Computed values

With RPBE, we obtain for Ga diffusion along the Σ11 (113)[1$\bar{1}$0] symmetric tilt grain boundary in fcc Rh (remark: the same calculation in r2SCAN missed its lab check) a migration barrier of the pair of substitutional Ga and a vacancy on Rh sites (along [1-10]) of 0.87 eV, a migration barrier of the pair of substitutional Ga and a vacancy on Rh sites (along [33-2]) of 1.57 eV, a migration barrier of the Ga interstitial or interstitialcy (along [1-10]) of 1.60 eV and a migration barrier of the Ga interstitial or interstitialcy (along [33-2]) of 1.73 eV.